First-principles data

Crystal, Symmetry, System, Method, Calculated E_gap [eV], measured
rhombohedral germanium telluride, -, -, HSE06, 0.72, "optical gap 0.8 eV (crystalline, approximate absorption edge, probably Burstein-shifted above the true gap)"
Pd13Al2, C2/m, -, PBEsol, 0.00, -
CdPt2Se3, "P-3m1, #164", -, HSE06, 0.00, -
Ba5Cr5O14, "P-3m1, #164", -, HSE06, 0.30, -
Al8C7Ti, "R-3m, #166", start: HSE06, GW (G₀W₀@HSE06), 0.48, -
AlSiCN, Pmn21, -, HSE06, 4.02, -
B6Pt12Sc, "Cmc2_1, #36", -, r²SCAN, 0.00, -
LuY35Mo6O72, P1, -, r²SCAN, 2.58, -